At the DFT-r2SCAN level, YNbIr₂Sb₂ (Pmn2₁, orthorhombic) (remark: signs depend on the cell's orientation) shows a piezoelectric strain coefficient (d15) of 2.8 pC/N, a piezoelectric strain coefficient (d24) of 1.4 pC/N, a piezoelectric strain coefficient (d31) of 1.2 pC/N, a piezoelectric strain coefficient (d32) of -0.6 pC/N and a piezoelectric strain coefficient (d33) of 0.7 pC/N.

At the r²SCAN+SOC level, holes in 3R-ZrCl2 (R3m) (remark: The undoped crystal's own electrons and holes change the coefficient by 10 μV/K or more up to 10¹⁸ per cm³ at 900 K, and the second set's often at heavier doping and lower temperature too. Those values hang on the gap, and on giving electrons and holes the same relaxation time. r2SCAN usually makes a gap too narrow. HSE06 gives these bands a gap of 1.36 eV) shows a highest power factor over relaxation time (300 K) of 16 ×10¹⁰ W/(m K² s), a highest power factor over relaxation time (600 K) of 32 ×10¹⁰ W/(m K² s) and a highest power factor over relaxation time (900 K) of 47 ×10¹⁰ W/(m K² s).

At the r²SCAN+rVV10 level, Ga₄Sb₃As (I4̄2m, tetragonal) shows a rms displacement at 298 K (Ga, c) of 0.103 Å, a rms displacement at 298 K (Ga, perpendicular to c) of 0.103 Å, a rms displacement at 298 K (Sb, c) of 0.095 Å, a rms displacement at 298 K (Sb, perpendicular to c) of 0.096 Å, a rms displacement at 298 K (As, c) of 0.092 Å and a rms displacement at 298 K (As, perpendicular to c) of 0.094 Å.

At the DFT-r2SCAN level, MgP6N12H4 (Cmce) shows an electronic permittivity of 3.81, an ionic permittivity of 4.37, a refractive index of 1.95, a birefringence of 0.077, a reflectance below the gap of 0.104 and an electronic polarisability of 25.3 Å³ per formula unit.